Simulation summary

According to harmonic transition-state theory on rev-vdW-DF2, the elementary step W(OH)* + H* → W* + H2O* on tetragonal WSi2(112) with Si termination (remark: this method missed its lab check on barriers; the saddle is only one stage's, and another may be higher; DFT didn't follow the whole path) has a common logarithm of the rate constant of the forward reaction in s⁻¹ per site, at 200 °C and unit coverages of -12.3, a common logarithm of the rate constant of the forward reaction in s⁻¹ per site, at 300 °C and unit coverages of -8.0, a common logarithm of the rate constant of the forward reaction in s⁻¹ per site, at 400 °C and unit coverages of -4.9 and a log₁₀(k_−1/s⁻¹), reverse step, per site with θ = 1 for each reacting adsorbate, T = 300 °C of 11.4.
At the PBE0-D3(BJ)//ωB97X-D3(BJ) level, the gas-phase dissociative electron attachment e⁻ + Fe(CO)3(NCMe) → Fe(CO)2(NCMe)⁻ + CO (NCMe: acetonitrile) (remark: not checked against measurements; the double hybrid and the other functionals disagree) shows a thermochemical threshold at 0 K of 0.60 eV.
According to ωB97M-V//r2SCAN+rVV10, the reaction Al(CH3)* + F* + Al(CH3)3(g) → Al(CH3)2* + AlF(CH3)2(g) at a top Al atom (originally bonded to 3 O and 3 F) on (0001) surface of fluorinated α-Al2O3, 15.3 F atoms/nm² (1.37 nm² cell) (remark: not checked against measurements) has an energy of reaction for ligand uptake of 1.06 eV.
At the r2SCAN+rVV10 level, the reaction O-TaCl4* + NH3 → O-TaCl3(NH2)* + HCl (co-reactant's ligand exchange; following O-H* + TaCl5 → O-TaCl4* + HCl; the grafted Ta is bonded to one O and one OH of the surface) on SiO2(101) surface (α-cristobalite) bearing 4.9 OH/nm² as single silanols (1.63 nm² cell) shows a transition-state interatomic distance of the Ta–N bond made in the reaction of 1.98 Å, a transition-state interatomic distance of the H–O bond made in the reaction of 0.97 Å, a transition-state interatomic distance of the H–Cl bond made in the reaction of 1.52 Å, a transition-state interatomic distance of the N–H bond broken in the reaction of 2.68 Å, a transition-state interatomic distance of the O–H bond broken in the reaction of 1.25 Å and a transition-state interatomic distance of the Ta–Cl bond broken in the reaction of 2.69 Å.